Calculated properties

Q: What does PBE give for a L12 trinickel silicide(111) slab (10.1-Å-thick slab)?
A: The mean NN distance is 2.457 Å, the vertical distance between the film's topmost and bottommost nuclei is 8.061 Å and the minimum distance between any two atoms is 2.446 Å.

Q: What does PBEsol give for an AgSe(110) slab (No. 216) (8.3-Å-thick slab)?
A: The mean NN distance is 2.476 Å, the vertical distance between the film's topmost and bottommost nuclei is 6.636 Å and the minimum distance between any two atoms is 2.467 Å.

Task: estimate the PBEsol result for a wurtzite zinc sulfide(10-10) slab (No. 186) (6.6-Å-thick slab).
Answer: mean NN distance 2.243 Å, vertical distance between the film's topmost and bottommost nuclei 4.746 Å and minimum distance between any two atoms 2.205 Å

Q: What does PBEsol give for the (110) surface of RuCoNiGe6 (Imm2) (6.6 Å film)?
A: The mean NN distance is 2.419 Å, the vertical distance between the film's topmost and bottommost nuclei is 4.782 Å and the minimum distance between any two atoms is 2.389 Å.

Q: What does PBEsol give for an ordered Zr0.5Ti0.5S2(010) slab (No. 11) (3.7-Å-thick slab)?
A: The mean NN distance is 2.313 Å, the vertical distance between the film's topmost and bottommost nuclei is 3.357 Å and the minimum distance between any two atoms is 2.198 Å.

Task: estimate the r²SCAN+D3(BJ) result for a 2D slab of Sn3SSe5 (No. 8) (N = 2 layers).
Answer: mean NN distance 2.664 Å, height difference Δz between the highest and lowest atoms 9.403 Å and average spacing between neighboring layers 6.209 Å

Task: estimate the PBE result for a MnP-type tungsten phosphide(100) slab (5.8-Å-thick slab).
Answer: mean NN distance 2.439 Å, vertical distance between the film's topmost and bottommost nuclei 4.643 Å and minimum distance between any two atoms 2.386 Å

Task: estimate the PBEsol result for a L12 Fe3Ga(111) slab (No. 221) (8.3-Å-thick slab).
Answer: mean NN distance 2.495 Å, vertical distance between the film's topmost and bottommost nuclei 6.709 Å and minimum distance between any two atoms 2.474 Å